orthorhombic In₆Cu₆Lu in Immm, no. 71
functional: r²SCAN
ratio of the second-greatest to the greatest of the three principal plasma energies: 0.89
share of sunlight that a flat surface absorbs: 33 %
transmittance of daylight through a film 10 nm thick: 14 %
plasmonic quality −ε1/ε2 at 633 nm: 0.00
reflectance at 633 nm: 59 %
contrast of the reflectance between polarisations at 633 nm: 1 points

orthorhombic Y₃Ge₄ in Cmcm, no. 63
functional: r²SCAN
ratio of the second-greatest to the greatest of the three principal plasma energies: 0.94
share of sunlight that a flat surface absorbs: 47 %
transmittance of daylight through a film 10 nm thick: 23.5 %
plasmonic quality −ε1/ε2 at 555 nm: 0.00
reflectance at 555 nm: 49 %
contrast of the reflectance between polarisations at 555 nm: 7 points

Sc6FeSb2 in P-62m
functional: r²SCAN
ratio of the second-greatest to the greatest of the three principal plasma energies: 0.88
share of sunlight that a flat surface absorbs: 51 %
transmittance of daylight through a film 10 nm thick: 35 %
plasmonic quality −ε1/ε2 at 633 nm: 0.00
reflectance at 633 nm: 45 %
contrast of the reflectance between polarisations at 633 nm: 5 points

tetragonal NbHfN₂ in P4/mmm, no. 123
functional: r²SCAN
ratio of the second-greatest to the greatest of the three principal plasma energies: 1
share of sunlight that a flat surface absorbs: 15 %
transmittance of daylight through a film 10 nm thick: 44 %
plasmonic quality −ε1/ε2 at 633 nm: 3.14
reflectance at 633 nm: 88 %
contrast of the reflectance between polarisations at 633 nm: 13 points

tetragonal NbHf₄N₄ in I4/m, no. 87
functional: r²SCAN
ratio of the second-greatest to the greatest of the three principal plasma energies: 1
share of sunlight that a flat surface absorbs: 40 %
transmittance of daylight through a film 10 nm thick: 25 %
plasmonic quality −ε1/ε2 at 633 nm: 0.08
reflectance at 633 nm: 59 %
contrast of the reflectance between polarisations at 633 nm: 21 points

monoclinic Ag₃Pd₆Sb in P2₁/m, no. 11
functional: r²SCAN
ratio of the second-greatest to the greatest of the three principal plasma energies: 0.87
share of sunlight that a flat surface absorbs: 36 %
transmittance of daylight through a film 10 nm thick: 26 %
plasmonic quality −ε1/ε2 at 633 nm: 0.39
reflectance at 633 nm: 62 %
contrast of the reflectance between polarisations at 633 nm: 1 points

orthorhombic GaCoMn₂ in Imm2, no. 44
functional: r²SCAN
ratio of the second-greatest to the greatest of the three principal plasma energies: 0.64
share of sunlight that a flat surface absorbs: 44 %
transmittance of daylight through a film 10 nm thick: 17 %
plasmonic quality −ε1/ε2 at 633 nm: 0.00
reflectance at 633 nm: 57 %
contrast of the reflectance between polarisations at 633 nm: 7 points

orthorhombic TiAsTe in Immm, no. 71
functional: r²SCAN
ratio of the second-greatest to the greatest of the three principal plasma energies: 0.74
share of sunlight that a flat surface absorbs: 47 %
transmittance of daylight through a film 200 nm thick: 0.00 %
plasmonic quality −ε1/ε2 at 555 nm: 0.00
reflectance at 555 nm: 49 %
contrast of the reflectance between polarisations at 555 nm: 7 points